crystal, space group, case, theory, remark, result
Sc3Zr2N4, "R-3m, rhombohedral", temperature: 300, "Boltzmann equation in PET-MAD, on a structure that the potential relaxed and DFT didn't", "without scattering by electrons; metallic, and in good metals electrons carry most of the heat; the lattice part leaves out scattering by electrons, so may be too high", mean lattice thermal conductivity at 300 K by the Boltzmann equation in a learned potential 21.26 W/(m K); lattice thermal conductivity in its best direction at 300 K by the Boltzmann equation in a learned potential 26.61 W/(m K); lattice thermal conductivity in its worst direction at 300 K by the Boltzmann equation in a learned potential 10.57 W/(m K); ratio of the best direction's lattice thermal conductivity to the worst's at 300 K by the Boltzmann equation in a learned potential 2.52; mean lattice thermal conductivity with one isotope of each element at 300 K by the Boltzmann equation in a learned potential 22.36 W/(m K); lattice thermal conductivity along a at 300 K by the Boltzmann equation in a learned potential 26.61 W/(m K)
clinopyroxene magnesium metagermanate, -, temperature: 300, "Boltzmann equation in PET-MAD, on a structure that the potential relaxed and DFT didn't", -, "mean lattice thermal conductivity at 300 K by the Boltzmann equation in a learned potential 12.33 W/(m K); lattice thermal conductivity in its best direction at 300 K by the Boltzmann equation in a learned potential 17.71 W/(m K); lattice thermal conductivity in its worst direction at 300 K by the Boltzmann equation in a learned potential 9.24 W/(m K); ratio of the best direction's lattice thermal conductivity to the worst's at 300 K by the Boltzmann equation in a learned potential 1.92; mean lattice thermal conductivity with one isotope of each element at 300 K by the Boltzmann equation in a learned potential 12.67 W/(m K); mean width of the phonons, as a share of their frequency, at 300 K by the Boltzmann equation in a learned potential 1.10 %"
Mo3Te4, R-3, temperature: 300, "Boltzmann equation in PET-MAD, on a structure that the potential relaxed and DFT didn't", "without scattering by electrons; metallic, and in good metals electrons carry most of the heat; the lattice part leaves out scattering by electrons, so may be too high", mean lattice thermal conductivity at 300 K by the Boltzmann equation in a learned potential 3.00 W/(m K); lattice thermal conductivity in its best direction at 300 K by the Boltzmann equation in a learned potential 3.35 W/(m K); lattice thermal conductivity in its worst direction at 300 K by the Boltzmann equation in a learned potential 2.82 W/(m K); ratio of the best direction's lattice thermal conductivity to the worst's at 300 K by the Boltzmann equation in a learned potential 1.19; mean lattice thermal conductivity with one isotope of each element at 300 K by the Boltzmann equation in a learned potential 3.01 W/(m K); lattice thermal conductivity along a at 300 K by the Boltzmann equation in a learned potential 2.82 W/(m K)